DFT results

## Hf2Sn2S5O3 (Cm, no. 8)
r2SCAN results
remark: doubtful: the cell and its end members may not have kept one structure
enthalpy of mixing ΔH_mix from the P-421m end members HfSnO4 and HfSnS4: 106.3 meV per atom